Compound & Symmetry & System & Theory & Remark & Result \\
\hline
rhombohedral K$_4$ZnAs$_2$(11-20) surface & R-3m & 14.2 Å film & DFT (r2SCAN) & - & electron affinity χ 2.18 eV \\
trigonal Ga$_3$AlN$_4$ & P3m1 & C on the N site (site 3 of 4), 1 in 16 & DFT (PBEsol) & - & lattice constant a 3.164 Å; lattice parameter c 10.35 Å; mean dopant-site bond length (CN = 4) 1.957 Å; lattice volume change on a per-atom basis 0.670 % \\
Bi4Sb4SeSTe10 & P1 & - & PBE0 & doubtful: it includes the strain energy of another functional's geometry & ΔH$_{mix}$ relative to Bi$_2$Sb$_2$SeTe$_5$ (Cm) and Bi$_2$Sb$_2$STe$_5$ (Cm) -0.382 meV per atom \\
GeSi3 & R3m & neutral Si vacancy (next to 3 Ge and 1 Si), 28-atom cell & HSEsol & doubtful & total spin moment m$_s$ of the cell 0.500 μB; maximum local spin moment 0.132 μB \\
tetragonal Cs$_2$TeSeO$_8$ & I-4m2 & - & MACE-MPA-0 (machine-learned potential) & doubtful: it relaxed to a cell whose proportions differ from the given one's by over 8% & formation energy from the elements -1.06 eV atom⁻¹ \\
CoB & Pnma & (010) surface, 9.1 Å film & PW91 & doubtful & near-Fermi-level density of states (DOS, window half-width ≈ 0.2 eV) 0.277 states/eV per atom \\
Zn2SiGeN4 & P21 & - & DFT (r2SCAN) & - & atomic volume 11.4 A^3/atom \\
BiSb & P2/m & (001) surface, 6.4 Å film & DFT (PBEsol) & - & specific surface energy 0.27 J/m² \\